At the r²SCAN+rVV10 level, ZnAl₆As₄Se₄ (F4̄3m, cubic) shows a shear modulus of 36 GPa and a Young's modulus E of 92 GPa.